the C₄Sc₅Zr (131) surface (C2/m) was studied in r2SCAN, where its electron work function equals 3.36 eV.